Computed values

| Compound | Space group | Case | Method | Result |
|---|---|---|---|---|
| Zr2Pd9Ga | P4/mmm, no. 123 | - | r²SCAN | Zr-site V_zz 0.09 ×10²¹ V/m²; asymmetry parameter of the electric field gradient at Zr 0.00; magnitude of the Zr quadrupole coupling constant 0.396 MHz; highest Zr NQR frequency 0.119 MHz; Ga-site V_zz -0.09 ×10²¹ V/m²; asymmetry parameter of the electric field gradient at Ga 0.00 |
| CaCu2Ga | R-3m, no. 166 | - | r²SCAN | formation enthalpy -0.29 eV/atom |
| Sr2In3Ge2 | C2/m | - | r²SCAN | magnitude of the Ge quadrupole coupling constant 30.5 MHz; highest Ge NQR frequency 4.83 MHz |
| SrFeTa2N4 | Cmcm, no. 63 | - | r²SCAN | Fe-site μ_spin magnitude (incl. SOC) 1.92 μB |
| CdIn2I2Cl2 | C2/m, no. 12 | - | r2SCAN + SOC | VB spin splitting 0.00 meV; linear-in-k valence-band spin-splitting parameter 0.00 eV Å; conduction-electron spin splitting 0.00 meV; spin-splitting parameter α of the conduction band 0.00 eV Å |
| CdPaI2F6 | Cmmm | - | r2SCAN+rVV10 | absorption cross section per unit volume of a small sphere in water from 400 to 700 nm 30 μm²/μm³; absorption cross section per unit volume of a small sphere in water from 700 to 1350 nm 1.1 μm²/μm³ |
| C3H9NOSi | P21/c, no. 14 | - | r2SCAN+rVV10 | energy above the hull (EAH) 436 meV/atom; E_coh per atom 3.95 eV/atom; mass per unit volume 1.23 g/cc |
| Pt7Sn | Fm-3m, no. 225 | Sn-119 Mossbauer data | r²SCAN | isomer shift at Sn nuclei (CaSnO3 or SnO2 standard) 1.52 mm/s; electric quadrupole splitting at the tin nucleus 0.00 mm/s |
| Sr3Ni4Al2 | C2/m, no. 12 | - | r²SCAN | 44 component of the elastic stiffness tensor in Voigt notation 31.4 GPa; 55 component of the elastic stiffness tensor in Voigt notation 17.0 GPa; 66 component of the elastic stiffness tensor in Voigt notation 19.3 GPa; 15 component of the elastic stiffness tensor in Voigt notation -8.8 GPa; 25 component of the elastic stiffness tensor in Voigt notation 1.1 GPa; 35 component of the elastic stiffness tensor in Voigt notation -4.4 GPa |
| Ca2Pd4SnSi3 | P-4m2 | 119Sn Mössbauer spectrum | r²SCAN | isomer shift at Sn nuclei (CaSnO3 or SnO2 standard) 1.71 mm/s; electric quadrupole splitting at the tin nucleus 1.37 mm/s; Sn-site V_zz -16.5 ×10²¹ V/m²; asymmetry parameter of the electric field gradient at Sn 0.00 |
| SrNi(SO4)2 | R-3, no. 148 | - | r2SCAN+U | effective density of states for holes at T = 300 K 4.8e+20 per cm³; VB1–VB2 splitting in the spin channel of the VBM 0.07 eV; absolute energy difference between the majority- and minority-spin VBMs 0.27 eV |
| Zr5InSb2 | I4/mcm, no. 140 | - | r²SCAN | imaginary part of the dielectric constant due to interband transitions at 0.5 eV 66; imaginary part of the dielectric constant due to interband transitions at 0.75 eV 43; imaginary part of the dielectric constant due to interband transitions at 1 eV 36; imaginary part of the dielectric constant due to interband transitions at 1.25 eV 24; imaginary part of the dielectric constant due to interband transitions at 1.5 eV 21; imaginary part of the dielectric constant due to interband transitions at 2 eV 15 |